First-principles data

According to LC-ωPBE-D3(BJ)/SMD//B3LYP-D4, the aqueous cleavage of the Si-N bond of Si(NH2)3-NH2 (a cluster model of silicon nitride) by HF2⁻ (no further explicit waters, etchant at 1 mol/L, an alternative to the lowest path found, associative path) (remark: this method missed its lab check; with so few waters the barrier may be far off; ωB97M-V's Si-N barriers are far below those from measured etch rates) has a Gibbs free energy barrier at 25 °C (largest rise from the reactants or any preceding minimum) of 71.6 kJ mol⁻¹. According to PBE0-D3(BJ)/SMD//B3LYP-D4, aqueous-phase Si–Br bond breaking induced by the HF2⁻ ion in Si(SiH3)3–Br (model cluster for halogen-etched silicon) (1 M etchant, 6 more waters treated explicitly, associative channel) (remark: this method missed its lab check) has a Gibbs free energy barrier at 25 °C (largest rise from the reactants or any preceding minimum) of 31.1 kJ mol⁻¹ and a log₁₀(k_TST/s⁻¹) per bond (25 °C, [etchant] = 1 M) of 7.3. At the ωB97M-V/C-PCM//B3LYP-D4 level, breaking of the Si-Si bond in SiF3-SiH2PH2 by HF2⁻ in water (P-doped silicon modelled as a cluster) (1 M etchant, 3 more waters treated explicitly, associative channel) (remark: this method missed its lab check) shows a Gibbs free energy barrier at 25 °C (largest rise from the reactants or any preceding minimum) of 59.5 kJ mol⁻¹ and a log₁₀(k_TST/s⁻¹) per bond (25 °C, [etchant] = 1 M) of 2.4. At the PBE0-D3(BJ)/SMD//B3LYP-D4 level, the Ge(OH)3-SiH3 + ClO⁻ reaction in aqueous solution (Ge–Si bond oxidation, SiGe cluster model) (3 more waters included explicitly, 1 mol dm⁻³ etchant, oxidation proceeds stepwise) (remark: this method missed its lab check; only the oxidant's O transfer was searched, and its Cl transfer may be much faster; ωB97M-V's barriers for Ge and SiGe are far above those from measured etch rates) shows a Gibbs free energy barrier at 25 °C (largest rise from the reactants or any preceding minimum) of 33.5 kJ mol⁻¹ and a log₁₀(k_TST/s⁻¹) per bond (25 °C, [etchant] = 1 M) of 6.9. According to LC-ωPBE-D3(BJ)/SMD//B3LYP-D4, Ge-Si bond breaking by acid hydrolysis (H3O⁺, aqueous) in the GeH3-SiH3 cluster model of SiGe (3 extra explicit H2O, [etchant] = 1 M, direct route, no adduct) (remark: this method missed its lab check; ωB97M-V's barriers for Ge and SiGe are far above those from measured etch rates) has a Gibbs free energy barrier at 25 °C (largest rise from the reactants or any preceding minimum) of 209.6 kJ mol⁻¹ and a log₁₀(k_TST/s⁻¹) per bond (25 °C, [etchant] = 1 M) of -23.9. At the PBE0-D3(BJ)/SMD//B3LYP-D4 level, aqueous In-N scission with HBr as the etching species (In(OH)2(H2O)-NH2 cluster for InN) (reactants plus 3 explicit H2O, preformed etchant complex conc. 1 M, incoming group attaches to the metal first) (remark: this method missed its lab check; the metal has fewer neighbors than in many solids, so may react far more easily than its film; the metal may hold too few waters; ωB97M-V's barriers on metals are below measured ones) shows a Gibbs free energy barrier at 25 °C (largest rise from the reactants or any preceding minimum) of 45.1 kJ mol⁻¹. According to PBE0-D3(BJ)/SMD//B3LYP-D4, the aqueous cleavage of the Si-Ge bond of SiF3-Ge(SiH3)3 (a cluster model of SiGe) by water (3 further explicit waters, in pure water, associative path) (remark: this method missed its lab check; ωB97M-V's barriers for Ge and SiGe are far above those from measured etch rates) has a Gibbs free energy barrier at 25 °C (largest rise from the reactants or any preceding minimum) of 56.4 kJ mol⁻¹ and a log10 of the reaction rate per bond in 1/s from the Eyring equation for pure water at 25 °C of 2.9. According to LC-ωPBE-D3(BJ)/SMD//B3LYP-D4, the SiH2(GeH3)-GeH3 + HO2⁻ reaction in aqueous solution (Si–Ge bond oxidation, SiGe cluster model) (6 more waters included explicitly, 1 mol dm⁻³ etchant, oxidation proceeds stepwise) (remark: this method missed its lab check; ωB97M-V's barriers for Ge and SiGe are far above those from measured etch rates) has a Gibbs free energy barrier at 25 °C (largest rise from the reactants or any preceding minimum) of 87.3 kJ mol⁻¹ and a log₁₀(k_TST/s⁻¹) per bond (25 °C, [etchant] = 1 M) of -2.5. According to ωB97M-V/SMD//B3LYP-D4, W–N bond cleavage in WO2(OH)-NHWO2OH (a cluster model of an oxidized tungsten nitride surface) by HCl in aqueous solution (reactants plus 3 explicit H2O, preformed etchant complex conc. 1 M, incoming group attaches to the metal first) (remark: this method missed its lab check; the metal has fewer neighbors than in many solids, so may react far more easily than its film; the metal may hold too few waters; ωB97M-V's barriers on metals are below measured ones; forms with a further bridge, which can be much lower, were left out) has a Gibbs free energy barrier at 25 °C (largest rise from the reactants or any preceding minimum) of 29.4 kJ mol⁻¹ and a log10 of the reaction rate per bond in 1/s from the Eyring equation at 25 °C with the preassociated etchant complex at 1 M of 7.6. At the ωB97M-V/SMD//B3LYP-D4 level, aqueous Si-O scission with H3PO4 as the etching species (SiF3-OSiH3 cluster for SiO2) (explicit solvation by 2 further H2O, 1 mol dm⁻³ etchant, associative mechanism as an alternative to the lowest route found) (remark: this method missed its lab check) shows a Gibbs free energy barrier at 25 °C (largest rise from the reactants or any preceding minimum) of 51.4 kJ mol⁻¹. At the r2SCAN-D4/SMD//B3LYP-D4 level, H3PO4 attack with Si–N bond breaking at the Si(NH2)2-NH site of a Si(NH2)2NH(SiH2NH)3 ring cluster representing silicon nitride in aqueous medium (1 M etchant, 3 more waters treated explicitly, associative channel) (remark: this method missed its lab check; ωB97M-V's Si-N barriers are far below those from measured etch rates) shows a Gibbs free energy barrier at 25 °C (largest rise from the reactants or any preceding minimum) of 36.3 kJ mol⁻¹ and a log₁₀(k_TST/s⁻¹) per bond (25 °C, [etchant] = 1 M) of 6.4. At the r2SCAN-D4/SMD//B3LYP-D4 level, Ge–H cleavage of Ge(GeH3)3-H by NH2O⁻ (germanium cluster model, aqueous) (3 extra explicit H2O, [etchant] = 1 M, direct route, no adduct) (remark: this method missed its lab check; ωB97M-V's barriers for Ge and SiGe are far above those from measured etch rates) shows a Gibbs free energy barrier at 25 °C (largest rise from the reactants or any preceding minimum) of 111.9 kJ mol⁻¹ and a log₁₀(k_TST/s⁻¹) per bond (25 °C, [etchant] = 1 M) of -6.8. According to DLPNO-CCSD(T)/CBS//B3LYP-D4 plus ωB97M-V/SMD solvation, the aqueous SiHF2-GeH3 + F⁻ reaction (Si–Ge cleavage, SiGe cluster model) (explicit solvation by 3 further H2O, 1 mol dm⁻³ etchant, associative mechanism as an alternative to the lowest route found) (remark: this method missed its lab check; rough, as a constrained structure stands in for a saddle; ωB97M-V's barriers for Ge and SiGe are far above those from measured etch rates) has a Gibbs free energy barrier at 25 °C (largest rise from the reactants or any preceding minimum) of 41.1 kJ mol⁻¹. At the PBE0-D3(BJ)/SMD//B3LYP-D4 level, Si–O bond cleavage in the hafnium silicate cluster model SiF3–OHf(OH)3 by F⁻ in aqueous solution (1 M etchant, 3 more waters treated explicitly, associative channel) (remark: this method missed its lab check; the metal has fewer neighbors than in many solids, so may react far more easily than its film; the metal may hold too few waters; forms with a further bridge, which can be much lower, were left out) shows a Gibbs free energy barrier at 25 °C (largest rise from the reactants or any preceding minimum) of 40.4 kJ mol⁻¹ and a log₁₀(k_TST/s⁻¹) per bond (25 °C, [etchant] = 1 M) of 5.7. According to ωB97M-V/SMD//B3LYP-D4, Al–N bond breaking in Al(NH2)2(NH3)-NHAl(NH2)2(NH3) (AlN model cluster) by H2O2(aq) with its O–O bond retained (explicit solvation by 3 further H2O, 1 mol dm⁻³ etchant, mechanism in which the metal first coordinates the new ligand) (remark: this method missed its lab check; the metal has fewer neighbors than in many solids, so may react far more easily than its film; the metal may hold too few waters; ωB97M-V's barriers on metals are below measured ones; forms with a further bridge, which can be much lower, were left out) has a largest free energy barrier at 25 °C measured from the reactants or any preceding on- or off-pathway minimum of 53.1 kJ mol⁻¹ and a log₁₀(k_TST/s⁻¹) per bond (25 °C, [etchant] = 1 M) of 3.5. At the ωB97M-V/C-PCM//B3LYP-D4 level, the Si-H bond cleavage of cluster SiH(GeH3)2-H (SiGe model) by OH⁻(aq) with N(CH3)4⁺(aq) (associative mechanism, not the lowest pathway located, 3 additional explicit waters, preformed etchant complex at 1 mol/L) (remark: this method missed its lab check) shows a Gibbs free energy barrier at 25 °C (largest rise from the reactants or any preceding minimum) of 78.3 kJ mol⁻¹. According to LC-ωPBE-D3(BJ)/SMD//B3LYP-D4, the aqueous cleavage of the Si-Si bond of Si(OH)3-Si(SiH3)2GeH3 (a cluster model of SiGe) by HF (3 further explicit waters, etchant at 1 mol/L, associative path) (remark: this method missed its lab check) has a Gibbs free energy barrier at 25 °C (largest rise from the reactants or any preceding minimum) of 69.6 kJ mol⁻¹ and a log₁₀(k_TST/s⁻¹) per bond (25 °C, [etchant] = 1 M) of 0.6. At the LC-ωPBE-D3(BJ)/SMD//B3LYP-D4 level, the aqueous cleavage of the Ge-Ge bond of Ge(GeH3)(OH)2-GeH3 (a cluster model of germanium) by HF2⁻ (2 further explicit waters, etchant at 1 mol/L, direct path with no adduct) (remark: this method missed its lab check; ωB97M-V's barriers for Ge and SiGe are far above those from measured etch rates) shows a Gibbs free energy barrier at 25 °C (largest rise from the reactants or any preceding minimum) of 135.8 kJ mol⁻¹ and a log₁₀(k_TST/s⁻¹) per bond (25 °C, [etchant] = 1 M) of -11.0. At the PBE0-D3(BJ)/SMD//B3LYP-D4 level, the aqueous cleavage of the Si-O bond of SiF3-OSn(OH)3 (a cluster model of a silicate of Sn) by acid hydrolysis with H3O⁺ (3 further explicit waters, etchant at 1 mol/L, associative path) (remark: this method missed its lab check; a structure keeps a stray imaginary mode; the metal has fewer neighbors than in many solids, so may react far more easily than its film; the metal may hold too few waters; forms with a further bridge, which can be much lower, were left out) shows a Gibbs free energy barrier at 25 °C (largest rise from the reactants or any preceding minimum) of 40.3 kJ mol⁻¹ and a log₁₀(k_TST/s⁻¹) per bond (25 °C, [etchant] = 1 M) of 5.7. At the ωB97M-V/C-PCM//B3LYP-D4 level, Si–Si bond cleavage by aqueous NH2O⁻ at the (100)-like SiF2-Si edge site of the H-terminated Si10 cage cluster (1 M etchant, 3 more waters treated explicitly, associative channel) (remark: this method missed its lab check) shows a Gibbs free energy barrier at 25 °C (largest rise from the reactants or any preceding minimum) of 33.7 kJ mol⁻¹ and a log₁₀(k_TST/s⁻¹) per bond (25 °C, [etchant] = 1 M) of 6.9. At the r2SCAN-D4/SMD//B3LYP-D4 level, aqueous Si-O scission with H3PO4 as the etching species (Si(OH)3-OSi(OH)3 cluster for SiO2) (3 additional H2O treated explicitly, etchant at 1 mol dm⁻³, associative route as a second alternative to the lowest found) (remark: this method missed its lab check) shows a Gibbs free energy barrier at 25 °C (largest rise from the reactants or any preceding minimum) of 74.0 kJ mol⁻¹. According to PBE0-D3(BJ)/SMD//B3LYP-D4, aqueous Si-Ge scission with HF as the etching species (Si(GeH3)(OH)2-GeH3 cluster for SiGe) (no extra explicit H2O, [etchant] = 1 M, direct route, no adduct) (remark: this method missed its lab check; ωB97M-V's barriers for Ge and SiGe are far above those from measured etch rates) has a Gibbs free energy barrier at 25 °C (largest rise from the reactants or any preceding minimum) of 153.3 kJ mol⁻¹ and a log₁₀(k_TST/s⁻¹) per bond (25 °C, [etchant] = 1 M) of -14.1. At the ωB97M-V/C-PCM//B3LYP-D4 level, the aqueous oxidation of the Si-Sb bond of SiH2(OH)-SbH2 (a cluster model of antimony-doped silicon) by peracetic acid (explicit solvation by 3 extra H2O, etchant conc. 1 M, nonconcerted oxidation, alternate mechanism to the lowest found) (remark: this method missed its lab check) shows a Gibbs free energy barrier at 25 °C (largest rise from the reactants or any preceding minimum) of 116.5 kJ mol⁻¹. According to PBE0-D3(BJ)/SMD//B3LYP-D4, the aqueous-phase reaction in which HO2⁻ oxidizes the Ge-Ge bond of the germanium model cluster Ge(GeH3)(OH)F-GeH3 (3 more waters included explicitly, 1 mol dm⁻³ etchant, oxidation proceeds stepwise) (remark: this method missed its lab check; ωB97M-V's barriers for Ge and SiGe are far above those from measured etch rates) has a Gibbs free energy barrier at 25 °C (largest rise from the reactants or any preceding minimum) of 55.2 kJ mol⁻¹ and a log₁₀(k_TST/s⁻¹) per bond (25 °C, [etchant] = 1 M) of 3.1.